Computed values

C on O's site next to N on O's site in monoclinic ZrO2 (P21/c) (charge +3, on the O site with 3 Zr at 2.05 to 2.16 Å) was studied in DFT-r2SCAN, where its Bader charge of one Zr atom 2.2 Å from the defect center equals 2.58 e, its Bader charge of one O atom 2.5 Å from the defect center equals -1.32 e, its Bader charge of one Zr atom 2.6 Å from the defect center equals 2.61 e, its Bader charge of one O atom 2.6 Å from the defect center equals -1.34 e, its average partial charge from Bader analysis of 2 oxygen atoms 2.7 Å away from the defect center equals -1.31 e and its Bader charge of one O atom 2.8 Å from the defect center equals -1.36 e.